Calculated properties

When Sr2Ca2Bi2O (space group I4/mmm) is calculated with r2SCAN+rVV10, the constant-volume specific heat capacity at 298 K is 0.241 J g⁻¹ K⁻¹.
We ran DFT-r2SCAN on AgF4Na2 (space group P21/c) and found that its constant-volume specific heat capacity at 298 K is 0.678 J g⁻¹ K⁻¹.